Computed values

Within r²SCAN, CoRu3 (R-3m) is found to have a formation energy from the elements of 0.06 eV/atom.